- cubic perovskite SrNbO3 in Pm-3m, -2.25% biaxial strain in the (001) plane, other dimensions held: GGA-PBE mean distance to the nearest neighbour 2.156 Å, shortest distance from Sr to its first shell of neighbours 2.803 Å, longest distance from Sr to its first shell of neighbours 2.836 Å
- rhombohedral Zn₂HfSnO₆ in R3, -2% (0001) biaxial strain: GGA-PBEsol theoretical smallest direct gap 2.751 eV
- cubic Nb₆AlAs in Pm-3: MS2 (remark: doubtful: it includes the strain energy of another functional's geometry) formation energy -0.3 eV per atom
- monoclinic MgCoO₂ in P2₁/m: r²SCAN largest spin moment on one atom 2.680 μB
- hexagonal VMo₂CrN₄ in P-6m2, [11-20], [0001] shear strain component = +5.4%: DFT-LDA density of states within about 0.2 eV of the Fermi level 0.456 states/eV per atom, energy relative to the unstrained cell 22.68 meV/atom, shear stress 15.10 GPa
- GeSi9 in I-4m2: GFN1-xTB (tight binding) volume 22 Å³ per atom
- Ge2SbScTe5 in P3m1: rev-vdW-DF2 lattice constant a 4.215 Å, lattice constant c 17.06 Å, density 6.011 g/cm³, mean distance to the nearest neighbour 2.932 Å, shortest distance from Ge to its first shell of neighbours 2.907 Å, longest distance from Ge to its first shell of neighbours 3.099 Å
- tetragonal MnAuAl₄ in I422, +1.5% [001] uniaxial strain: DFT-LDA theoretical band gap 0.0 eV